DFT results

Ti2NbCo6Pt3 (space group No. 6), Fe substitutional on Pt (FePt) (next to 8 Co, 2 Nb and 2 Ti), 1 in 6
functional: r2SCAN+rVV10
density of states within about 0.4 eV of the Fermi energy: 0.559 states/eV per atom
spin polarisation of the electronic states near the Fermi level: -80.27 %
total magnetic moment per cell: 11.06 μ_B
largest on-site spin moment: 2.371 μ_B

Zr2MoRh (space group P4/mmm), neutral Zr-on-Rh antisite, 32-atom cell
functional: HISS
density of states within about 0.4 eV of the Fermi energy: 0.610 states/eV per atom

titanium disilicide (space group No. 153), As substitutional on Ti (AsTi), 1 in 9
functional: DFT-LDA
density of states within about 0.4 eV of the Fermi energy: 0.421 states/eV per atom

Pt2AuCu5 (space group No. 139), Pd substitutional on Cu (PdCu) (next to 8 Cu and 4 Pt), 1 in 20
functional: TASK
density of states within about 0.4 eV of the Fermi energy: 0.375 states/eV per atom

Sc4Pd2NiZn (space group No. 166), neutral Sc-on-Zn antisite defect (ScZn), 32-atom cell
functional: r2SCAN+rVV10
density of states within about 0.4 eV of the Fermi energy: 0.758 states/eV per atom

Cu3Sn (space group No. 194), Ru substitutional on Cu (RuCu), 1 in 18
functional: r2SCAN+SOC
density of states within about 0.4 eV of the Fermi energy: 0.324 states/eV per atom

Ti2Fe4AlGa (space group No. 51)
functional: SCAN+rVV10
remark: doubtful: the cells may be in different spin or electronic states, so their differences needn't come from the stated change
density of states within about 0.4 eV of the Fermi energy: 0.594 states/eV per atom
spin polarisation of the electronic states near the Fermi level: -22.88 %
largest on-site spin moment: 1.623 μ_B

UWC2 (space group No. 62)
functional: r2SCAN meta-GGA
density of states within about 0.4 eV of the Fermi energy: 0.935 states/eV per atom